* Mg₄BC (P3m1): rev-vdW-DF2 (remark: doubtful: it includes the strain energy of another functional's geometry) energy of mixing from Mg2B and Mg2C in the P-3m1 structure -156.7 meV/atom